crystal, symmetry, functional, theoretical max. energy gap near E_F [eV], theoretical energy separation between the highest filled and lowest empty states [eV], experiment
Bi2InSe4I, C2/m, GW (G0W0 from HSE06), 2.102, 2.102, -
2H-SnS2, P-3m1, HSE06, 2.342, 2.342, band gap 2.1 eV (n-type)